Q: What does revPBE give for CsTlPb$_{2}$Br$_{6}$ (cesium thallium lead bromide) (Pmn2$_{1}$)?
A: The conduction-band effective mass is 0.59 m_e.

Q: What does r2SCAN meta-GGA give for Na3AgO (Pm-3m)?
A: The conduction-band effective mass is 0.23 m_e.

Q: What does DFT (PBE) give for TiSiN$_{2}$O (P2$_{1}$) (remark: doubtful)?
A: The conduction-band effective mass is 3.80 m_e.

Q: What does r2SCAN+rVV10 give for Hf$_{3}$ZrS$_{5}$Se$_{3}$ (Pm)?
A: The conduction-band effective mass is 0.51 m_e.

Q: What does DFT (PBE) give for NaLiTaNbO$_{6}$ (R3)?
A: The conduction-band effective mass is 1.29 m_e.

Q: What does DFT (PBE) give for BiSc$_{2}$SbSe$_{2}$Te$_{4}$ (Pm)?
A: The conduction-band effective mass is 0.40 m_e.

Q: What does DFT (PBE) give for LaBiAl$_{2}$O$_{6}$ (lanthanum bismuth aluminum oxide) (I$\bar{4}$2m)?
A: The conduction-band effective mass is 0.31 m_e.

Q: What does BLYP give for Li$_{4}$CdP$_{2}$ (lithium cadmium phosphide) (R$\bar{3}$m) (remark: doubtful)?
A: The conduction-band effective mass is 0.54 m_e.